{"compound": "orthorhombic cadmium hexafluorozirconate", "space_group": "#67", "method": "SevenNet-0+D3(BJ) (machine-learned potential)", "remark": "without LO-TO splitting", "highest Γ-point phonon frequency [1/cm]": 600}
{"compound": "monoclinic C₈H₁₈N₂Te₄", "space_group": "#12", "system": "under an applied pressure of 2 GPa", "method": "HSE06+D3(BJ)", "remark": "without LO-TO splitting", "highest Γ-point phonon frequency [1/cm]": 3175}
{"compound": "tetragonal Al₄Ga₃Ba₂Ge", "space_group": "#115", "method": "DFT-PBEsol", "remark": "without LO-TO splitting", "highest Γ-point phonon frequency [1/cm]": 291}
{"compound": "orthorhombic AlPtCo₅Mo", "space_group": "#38", "method": "MACE-MPA-0 (machine-learned potential)", "remark": "without LO-TO splitting", "highest Γ-point phonon frequency [1/cm]": 314}
{"compound": "orthorhombic W₃Ta₂N₅", "space_group": "#38", "method": "PET-OMat-S (machine-learned potential)", "remark": "without LO-TO splitting", "highest Γ-point phonon frequency [1/cm]": 574}
{"compound": "orthorhombic ZnCaO₂", "space_group": "#59", "method": "MACE-MPA-0 (machine-learned potential)", "remark": "without LO-TO splitting", "highest Γ-point phonon frequency [1/cm]": 476}
{"compound": "rhombohedral Sc₂MgSiSe₆", "space_group": "#148", "method": "DFT-PBEsol", "remark": "without LO-TO splitting", "highest Γ-point phonon frequency [1/cm]": 334}
{"compound": "rhombohedral Y₃Ga₄N₇", "space_group": "#160", "method": "PET-OMat-S (machine-learned potential)", "remark": "without LO-TO splitting", "highest Γ-point phonon frequency [1/cm]": 619}